Calculated properties

a-As0.25Se0.75 by r2SCAN with HSE06's shift (remark: a learned potential made the glass; this method failed a lab check: Tauc gap, between like materials) -> calculated Tauc gap 1.57 eV
a-Al0.7Ba0.3OxNy (N/(N+O) = 0.3) by DFT (r2SCAN) (remark: a learned potential made the glass) -> dielectric constant κ (static) 11.0
a-Al2O3-HfO2 (45 mol% HfO2, balance Al2O3) by r2SCAN with HSE06's shift (remark: a learned potential made the glass) -> calculated Tauc gap 5.79 eV, refractive index (633 nm) 1.822
a-Ta2O5-La2O3 (27 mol% La2O3, balance Ta2O5) by r2SCAN+rVV10 (remark: a learned potential made the glass) -> mass per unit volume 7.248 g/cm3, tensile modulus 82.2 GPa, average coordination number of the cations 6.14, bond length averaged over all bonds 2.142 Å, energy of formation from the elements -3.24 eV per atom
a-As34Sb33Te33 by r2SCAN+rVV10 (remark: a learned potential made the glass) -> mass per unit volume 5.713 g/cm3, tensile modulus 25.0 GPa, mean coordination number 2.81, bond length averaged over all bonds 2.746 Å, energy of formation from the elements 0.0689 eV per atom
Al17B26Co57 metallic glass by DFT (r2SCAN) (remark: a learned potential made the glass) -> mass per unit volume 6.960 g/cm3, mean coordination number 12.0, bond length averaged over all bonds 2.403 Å, energy of formation from the elements -0.116 eV per atom
a-In2O3-ZnO-WO3 (29.7 mol% ZnO and 14.1 mol% WO3, balance In2O3) by r2SCAN with HSE06's shift (remark: a learned potential made the glass) -> calculated Tauc gap 2.64 eV, refractive index (633 nm) 2.112
amorphous Sn31Ge28In22Ga19 oxide by r2SCAN with HSE06's shift (remark: a learned potential made the glass) -> refractive index (633 nm) 1.975